First-principles data

- LaAuAl2Ge [I4mm]: PBE density 7.35 g/cm³, energy above competing phases -31 meV/atom, cohesive energy 4.26 eV/atom, states at Fermi level 0.44 per eV per atom
- Hf(TeO3)2 [P21/c]: PBE density 4.52 g/cm³, energy above competing phases 16 meV/atom, cohesive energy 5.14 eV/atom
- Sr2BiCoO6 [P-1]: r2SCAN density 6.81 g/cm³, energy above competing phases 77 meV/atom, cohesive energy 4.70 eV/atom
- CsCdTl3 [I4mm]: r2SCAN density 8.01 g/cm³, cohesive energy 1.70 eV/atom, states at Fermi level 0.64 per eV per atom
- Li17Mg12 [I-43m]: PBEsol density 1.14 g/cm³, states at Fermi level 0.46 per eV per atom
- Zr2Ir2Si [C2/m]: PBE density 11.20 g/cm³, energy above competing phases 135 meV/atom, cohesive energy 7.22 eV/atom, states at Fermi level 0.61 per eV per atom
- AgZnF5 [P-1]: r2SCAN density 4.65 g/cm³, energy above competing phases 9 meV/atom, cohesive energy 3.02 eV/atom
- Be7P2Se4 [P-4m2]: r2SCAN density 3.61 g/cm³, energy above competing phases 6 meV/atom, cohesive energy 4.04 eV/atom
- La2FeReN5 [P4/mcc]: r2SCAN density 8.46 g/cm³, energy above competing phases 20 meV/atom, cohesive energy 5.81 eV/atom, states at Fermi level 0.17 per eV per atom
- CeMg2Si2 [P4/mmm]: r2SCAN density 3.88 g/cm³, energy above competing phases -9 meV/atom, cohesive energy 3.82 eV/atom, states at Fermi level 0.82 per eV per atom
- Zr3H2 [Immm]: r2SCAN density 5.99 g/cm³, states at Fermi level 0.803 per eV per atom
- La10Bi5I2 [Cm]: r2SCAN density 7.86 g/cm³, energy above competing phases 28 meV/atom, cohesive energy 4.21 eV/atom, states at Fermi level 0.68 per eV per atom
- Ta3O7F [Cmmm]: r2SCAN density 8.44 g/cm³, energy above competing phases -11 meV/atom, cohesive energy 7.22 eV/atom
- CsThBrCl3F [Pnma]: r2SCAN+rVV10 density 3.73 g/cm³, cohesive energy 4.66 eV/atom
- Ga2HfTe4 [R-3m]: r2SCAN density 6.13 g/cm³, energy above competing phases 7 meV/atom
- Na2LiAl(BO3)2 [P-3m1]: r2SCAN density 2.88 g/cm³, energy above competing phases 56 meV/atom, cohesive energy 5.62 eV/atom
- HgAu2S2 [C2/m]: r2SCAN+rVV10 density 9.15 g/cm³
- Cs2LiAs [Cmcm]: r2SCAN density 3.83 g/cm³, energy above competing phases -10 meV/atom, cohesive energy 2.03 eV/atom
- Ba2FeUO6 [Fm-3m]: r2SCAN+U density 7.50 g/cm³, energy above competing phases -40 meV/atom
- LiNi2H3 [C2/m]: r2SCAN density 5.43 g/cm³, energy above competing phases 64 meV/atom, cohesive energy 3.16 eV/atom, states at Fermi level 0.22 per eV per atom
- CsPtSn [F-43m]: r2SCAN density 6.25 g/cm³, energy above competing phases 230 meV/atom, cohesive energy 3.46 eV/atom
- Na2BiRuO6 [R-3]: r2SCAN density 5.67 g/cm³, cohesive energy 4.10 eV/atom
- CsTiCl3 [P63/mmc]: r2SCAN+rVV10 density 3.52 g/cm³, energy above competing phases -49 meV/atom, cohesive energy 4.07 eV/atom
- K2MgSn [P63/mmc]: r2SCAN+rVV10 density 2.58 g/cm³, cohesive energy 2.02 eV/atom
- Cs2MnO4 [P-1]: r2SCAN+U density 4.26 g/cm³, energy above competing phases 30 meV/atom
- Li2WO4 (lithium tungstate) [Fd-3m]: r2SCAN density 5.78 g/cm³, cohesive energy 5.62 eV/atom
- CsTl2F3 [P31]: r2SCAN density 6.75 g/cm³, energy above competing phases 22 meV/atom, cohesive energy 3.44 eV/atom
- Mn3P4 [C2/m]: r2SCAN density 5.03 g/cm³, energy above competing phases 68 meV/atom, cohesive energy 3.76 eV/atom, states at Fermi level 0.31 per eV per atom
- Na10Ba2O7 [Cm]: r2SCAN density 3.29 g/cm³, energy above competing phases 48 meV/atom, cohesive energy 3.43 eV/atom
- PdBrCl [P-1]: r2SCAN+rVV10 density 4.94 g/cm³, cohesive energy 2.93 eV/atom
- V2B3 [Cmcm], no spin: r2SCAN density 5.42 g/cm³, cohesive energy 6.43 eV/atom, states at Fermi level 0.39 per eV per atom
- Fe3AlGe2 [P6/mmm]: r2SCAN density 6.41 g/cm³, energy above competing phases 51 meV/atom, cohesive energy 4.30 eV/atom, states at Fermi level 0.44 per eV per atom